DFT results

1. non-crystalline SiO₂ with OH, rearranged, then with added HF at an areal density of 5.5 nm⁻², recoil ejection of SiF3 from the surface, whole SiF₃ group kicked along the outward surface normal, 2 Si–O bonds to the surface, group's Si atom 1.77 Å below the topmost atom, 1.45 nm² cell, 0 K: r2SCAN molecular dynamics (remark: not checked against measurements; a learned potential made the glass) outward E_kin of SiF₃ after escape (estimate for 23.74 eV recoil) 4.34 eV, outward E_kin of SiF₃ after escape (estimate for 24.99 eV recoil) 6.62 eV